| Compound | Space group | Method | Formation energy [eV per atom] |
|---|---|---|---|
| Nd3Se4 | I-43d | r²SCAN+rVV10 | -2.2 |